Computed values

Within GGA-PBEsol, Zr at the Sc position in cubic ScNi₂ (space group Fd-3m) (substitution level 1/8) is found to have an average DOS within approximately ±0.4 eV of the Fermi level of 0.788 states/eV per atom.
Within HSE06 hybrid DFT, neutral C at an interstitial site in orthorhombic VW₃N₄ (space group Pmm2) (32-atom supercell) is found to have an average DOS within approximately ±0.4 eV of the Fermi level of 0.332 states/eV per atom.